DFT results

- TaNbN2Br2 [P3m1]: LDA volume 17 Å^3/atom
- YSc6AlN8 [C2/m, no. 12], neutral nitrogen vacancy (next to 5 Sc and 1 Y), supercell of 32 atoms: PBE avg. 1NN radial relaxation around the defect (+ outward, − inward) 0.083 Å, largest atomic shift in the host crystal 0.102 Å
- Y2CdZrO6 [P21/c]: MACE-MPA-0 (machine-learned potential) ΔHf -3.1 eV/atom
- Ir3Pt [Pmmn, no. 59]: revPBE average DOS within approximately ±0.4 eV of the Fermi level 1.073 states/eV per atom
- hcp Al(10-10) surface, slab thickness = 9.9 Å: PBEsol (remark: doubtful: it includes the strain energy of another functional's geometry) surface energy 1.0 J m-2; vs experiment: Al (Fm-3m): mean surface energy 1.08 J/m² (at the melting point)
- CdHg2S3(11-20) surface [P3m1, no. 156], slab thickness = 4.2 Å: MACE-MPA-0 (machine-learned potential) surface energy 0.2 J m-2
- W2CO(11-20) surface [P3m1, no. 156], slab thickness = 8.8 Å: PBEsol surface energy 0.6 J m-2
- rhombohedral Sb2Te3 [R-3m, no. 166], neutral tellurium vacancy (3-fold site), +3% biaxial strain in the (0001) plane, 35-atom supercell: PBE+D3(BJ) avg. 1NN radial relaxation around the defect (+ outward, − inward) -0.060 Å, largest atomic shift in the host crystal 0.097 Å
- TaMoS4 [P-6m2, no. 187]: vdW-DF-C09 average DOS within approximately ±0.4 eV of the Fermi level 0.334 states/eV per atom
- WPtNi(0 1 0) surface [Imm2, no. 44], slab thickness = 7.5 Å: PBE surface energy 3.0 J m-2
- TaNbP4(0 1 0) surface [Cm, no. 8], slab thickness = 9.7 Å: PW91 (remark: doubtful: it includes the strain energy of another functional's geometry) surface energy 1.9 J m-2
- CdZnSeTe [R3m, no. 160], substitutional indium on the zinc site, sublattice concentration 1/7: LDA (remark: doubtful: it includes the strain energy of another functional's geometry) substitutional energy 1.0 eV
- CrTiZrN3 [P3m1, no. 156], neutral titanium on the chromium site, supercell of 24 atoms: PBE avg. 1NN radial relaxation around the defect (+ outward, − inward) 0.021 Å, largest atomic shift in the host crystal 0.052 Å
- ε-FeSi-type NiSi, substitutional antimony on the silicon site, sublattice concentration 1/16: r2SCAN average DOS within approximately ±0.4 eV of the Fermi level 0.364 states/eV per atom
- alpha-Ge3N4, substitutional sulfur on the nitrogen site (site 3 of 4), sublattice concentration 1/16: LDA theoretical largest energy gap near the Fermi level 1.405 eV, theoretical energy of the lowest unoccupied state relative to the highest occupied state 0.000 eV
- In2SeS [Pmn21, no. 31]: PBEsol (remark: doubtful) εs 22
- RhCoPtAl3 [Immm, no. 71]: WC average DOS within approximately ±0.4 eV of the Fermi level 0.368 states/eV per atom
- Ba2LaNbO6 [C2/m, no. 12]: PBE lattice constant a 10.61 Å, unit-cell parameter b 6.138 Å, c 6.205 Å
- In2GaAl2P5 [Cm, no. 8]: PBE lattice constant a 13.30 Å, unit-cell parameter b 4.015 Å, c 9.842 Å
- CdAlGaSe4 [I-4]: r2SCAN average electron effective mass 0.19 m₀
- GePb2 [I-4m2], neutral Pb vacancy (next to 4 Ge), 30-atom cell: PBEsol average DOS within approximately ±0.4 eV of the Fermi level 0.442 states/eV per atom
- Si(0 0 1) surface, slab thickness 4.1 Å, H-passivated: LDA theoretical minimum direct energy gap 2.379 eV; vs experiment: bulk Si (Fd-3m): smallest direct gap 3.3 eV (298 K)
- ZrTiS4 [P-3m1, no. 164], neutral sulfur self-interstitial, +1% biaxial strain in the (0001) plane, 24-atom supercell: rev-vdW-DF2 theoretical largest energy gap near the Fermi level 0.500 eV, theoretical energy of the lowest unoccupied state relative to the highest occupied state 0.500 eV
- Hf5MnAs4 [C2/m]: PBEsol net spin moment 0.1 μB per atom